Simulation summary

1. defect in Si with 1 extra B and 3 missing Si (q = −1, structure 671326): PBEsol energy referenced to the starting point -2.25 eV